MgCo5Ga4 (space group P4/mmm, tetragonal), (110)-oriented surface, 4.1 Å thick by MACE-MPA-0 (machine-learned potential) => surface energy 1.42 J/m2
Mg3LaAl8 (space group P3, trigonal), neutral Mg-on-Al antisite (MgAl) (site 1 of 4), 36 atoms per supercell by HISS => density of states within about 0.4 eV of the Fermi level 0.337 states/eV per atom
YPd2Ge2 (space group I4/mmm, tetragonal), (100)-oriented surface, 6.3 Å thick by optB88-vdW => density of states within about 0.2 eV of the Fermi level 0.794 states/eV per atom
V2WSi5Ge (space group C2, monoclinic) by r2SCAN meta-GGA => density 7.015 g/cm³, mean distance to the nearest neighbour 2.474 Å, lattice constant a 4.624 Å, lattice constant b 7.981 Å, lattice constant c 6.398 Å, β of the conventional cell 90.06 °
In4AlP2Sb3 (space group P1), neutral H interstitial, 30-atom cell, from the pure elements by SOGGA11 (remark: doubtful: it includes the strain energy of another functional's geometry) => defect formation energy 0.98 eV
LaPtAuSi2, (100) film, about 11 Å thick (on the ordered crystal's own axes), with Pd for the outermost Au by DFT (PBEsol) => mean distance to the nearest neighbour 2.575 Å, height between the outermost atoms 8.783 Å, distance from a replaced site to the nearest atom of the rest of the film 2.460 Å
In3GaNAs3 (space group Cm, monoclinic), (010)-oriented surface, 10.1 Å thick by HSE12s => theoretical smallest direct gap 0.973 eV
MgNi5, (010)-oriented slab, slab thickness of about 11 Å by r2SCAN meta-GGA => net moment 0.50 μB/atom
SnAu (space group Pm-3m, cubic) by HSE06 hybrid DFT => theoretical band gap 0.00 eV; vs expt.: SnAu (B8_1, P63/mmc): band gap = 0 eV (a metal, no gap)
Sc5AsSe5 (space group C2/m, monoclinic) by DFT-LDA => density of states within about 0.4 eV of the Fermi level 0.351 states/eV per atom
ScPt2Zn3 (space group P6/mmm, hexagonal), Ta on the Sc site (TaSc), 1/6 substitution by r2SCAN meta-GGA => lattice constant a 5.059 Å, lattice constant c 4.288 Å, mean distance from the doped site to its 6 nearest neighbours 2.886 Å, change in volume per atom -1.628 %
Ti2Sn (space group I4/mmm, tetragonal), (001)-oriented surface, 4.5 Å thick by BEEF-vdW => work function 3.45 eV